Simulation summary

GaN, iron at an interstitial site, charge +2, spin 2, about Cs symmetry, nucleus: Ga with 4 N at 1.93 to 1.99 Å, 3.91 Å from the atom with the most spin; hybrid DFT (HSE06); ⁶⁹Ga quadrupole coupling constant: 19.2 MHz; EFG asymmetry parameter η: 0.14; Voronoi spin population of the atom: 0.015 electrons; s-projected spin magnetization within the atom's PAW sphere: 0.004 electrons; spin-up minus spin-down p occupation in the atom's PAW sphere: 0.007 electrons; d contribution to the site's PAW-sphere spin magnetisation: 0.003 electrons